DFT results

r2SCAN+D3(BJ) run on Hf2Pt2S3Se5 [Cm], two-dimensional crystal, 2-layer slab (remark: doubtful) finished: valence band maximum below the vacuum level = 5.68 eV
rev-vdW-DF2 run on CuGaHfPd [F-43m], Mo at the Hf position (MoHf), sublattice concentration 1/8 (remark: doubtful: it includes the strain energy of another functional's geometry) finished: ΔE_sub = 2.41 eV
r2SCAN run on PbGe2F6 [C2/m], (010) surface, 6.9 Å film (remark: doubtful: the cells may differ in a second way, such as a distortion that only some of them made, so their differences needn't come from the stated change) finished: valence band maximum below the vacuum level = 7.19 eV
HSE06 run on CrFe2Rh (100) surface [I4/mmm], 3.6 Å thick finished: calculated energy band gap = 0.00 eV
MACE-MPA-0 (machine-learned potential) run on CoFeMnNi [I-4m2], neutral interstitial C (C_i), 32-atom cell, chemical potentials of the pure elements finished: formation energy = 0.53 eV
HSE06 run on ordered CdS0.2Se0.8 (100) surface [I-4], 9.5 Å thick finished: valence band maximum below the vacuum level = 6.14 eV
vdW-DF2 run on Cs2PdTeO6 [P-3m1], (11-20) surface, 6.4 Å film (remark: doubtful: it includes the strain energy of another functional's geometry) finished: surface energy per unit area = 0.36 J/m2
HISS+SOC run on Nb2NiS4SeTe [P-1] finished: calculated energy band gap = 0.00 eV